HSE06 hybrid DFT gives Cs2RbAgF6 (space group Fm-3m) (on the lattice of Cs2RbCuF6) (remark: doubtful: a missing or small moment may come from starting with too little spin, or none) a computed band gap of 0.00 eV.